DFT results

When SiO2(OH)2²⁻ (aq) (tetrahedral, spin multiplicity 1) is calculated with ωB97M-V/SMD//B3LYP-D4 with no outer waters, the Wiberg bond index for Si–O(oxido) is 1.00 and the Wiberg index W_Si–OH is 0.59.